Task: estimate the PBEsol result for Ta<sub>6</sub>C<sub>2</sub>N in #149 (remark: doubtful: it includes the strain energy of another functional's geometry).
Answer: energy of mixing from Ta2N and Ta2C in the P-31m structure -15.54 meV/atom